rev-vdW-DF2 gives BHOC(CF3)(CHC(CF3)(O))* on Ir(100) a shortest adsorbate-to-substrate B–Ir bond distance of 2.07 Å, a shortest adsorbate-to-substrate C–Ir bond distance of 2.12 Å, a shortest adsorbate-to-substrate O–Ir bond distance of 2.02 Å, a length of the B–H bond in the adsorbed state of 1.20 Å, a length of the B–O bond in the adsorbed state of 1.36 Å and a maximum O-C bond length within the adsorbate of 1.41 Å.